Pt₂SbTe₃ [R3̄]
functional: DFT-r2SCAN
shear modulus: 39 GPa
Young's modulus: 104 GPa

Y₃AlO₆ [P2₁/c]
functional: DFT-r2SCAN
shear modulus: 80 GPa
Young's modulus: 208 GPa

InGa₂AlO₆ [Pna2₁]
functional: r²SCAN+rVV10
shear modulus: 66 GPa
Young's modulus: 175 GPa

Ni₅O₈ [R3̄m]
functional: r²SCAN+U
shear modulus: 75 GPa
Young's modulus: 189 GPa

NaBaSr₄GeSe₅ [Amm2]
functional: DFT-r2SCAN
shear modulus: 21 GPa
Young's modulus: 54 GPa

Ga₁₄RhSiN₁₆ [Cm]
functional: DFT-r2SCAN
shear modulus: 107 GPa
Young's modulus: 272 GPa

Ca5V3O13 [P1]
functional: r²SCAN+rVV10
shear modulus: 31 GPa
Young's modulus: 83 GPa

Ga2Ti5N3 [R-3m]
functional: DFT-r2SCAN
shear modulus: 123 GPa
Young's modulus: 301 GPa

SrYAgS₃ [C2/m]
functional: DFT-r2SCAN
shear modulus: 31 GPa
Young's modulus: 81 GPa

Yb6Ga2As2Se5 [R-3m]
functional: r²SCAN+rVV10
shear modulus: 44 GPa
Young's modulus: 105 GPa

Tl₄Pa₅O₁₅ [P4/mmm]
functional: DFT-r2SCAN
shear modulus: 47 GPa
Young's modulus: 126 GPa

RbNa₂CaPd₆B₂ [P6/mmm]
functional: DFT-r2SCAN
shear modulus: 27 GPa
Young's modulus: 71 GPa

Ga₂O₃ [Pnma]
functional: DFT-r2SCAN
shear modulus: 81 GPa
Young's modulus: 212 GPa
measured: Ga2O3 (β, C2/m): shear modulus = 88 GPa (298 K, Voigt average of measured single-crystal stiffnesses), Young's modulus = 261 GPa (single crystal, thin suspended crystal, nanomechanical resonator)

ScMn6Sn7 [R3m]
functional: DFT-r2SCAN
shear modulus: 25 GPa
Young's modulus: 64 GPa

Cu₂GaAlTe₄ [I4̄]
functional: DFT-r2SCAN
shear modulus: 28 GPa
Young's modulus: 71 GPa

Pb₇LaGdTh₇Cl₄₈ [P1]
functional: r²SCAN+rVV10
shear modulus: 8 GPa
Young's modulus: 21 GPa

Fe11Si5 [Pm-3m]
functional: DFT-r2SCAN
shear modulus: 106 GPa
Young's modulus: 276 GPa

Cd4TeS3 [R3m]
functional: r²SCAN+rVV10
shear modulus: 15 GPa
Young's modulus: 42 GPa

BaLuCuS₃ [Cmcm]
functional: DFT-r2SCAN
shear modulus: 35 GPa
Young's modulus: 89 GPa

Ti5ZnSb2 [I4/mcm]
functional: r²SCAN+rVV10
shear modulus: 74 GPa
Young's modulus: 186 GPa

Y₇ZnS₅ [Cmcm]
functional: DFT-r2SCAN
shear modulus: 44 GPa
Young's modulus: 112 GPa

GeSeS [P2₁/c]
functional: r²SCAN+rVV10
shear modulus: 10 GPa
Young's modulus: 26 GPa

Zr₅AgIn₂ [I4/mcm]
functional: DFT-r2SCAN
shear modulus: 44 GPa
Young's modulus: 115 GPa

HgZn6BeTe8 [P-42m]
functional: DFT-r2SCAN
shear modulus: 25 GPa
Young's modulus: 64 GPa